{"compound": "trigonal Se", "system": "-1.6% biaxial strain in the (10-10) plane", "method": "PBEsol+D3(BJ)", "lowest optical phonon at the zone centre (negative if imaginary) [cm⁻¹]": 130.1}
{"compound": "HfZr2Ti2N5 (hafnium zirconium titanium nitride)", "space_group": "#139", "system": "+2.4% biaxial strain in the (110) plane", "method": "SevenNet-0 (machine-learned potential)", "volume [Å³/atom]": 12}
{"compound": "cubic PbTiO3", "space_group": "Pm-3m", "method": "GW (G0W0@PBE)", "computed band gap [eV]": 3.1}
{"compound": "cubic perovskite BaZrO3", "method": "PET-OMat-S (machine-learned potential)", "bulk modulus [GPa]": 148}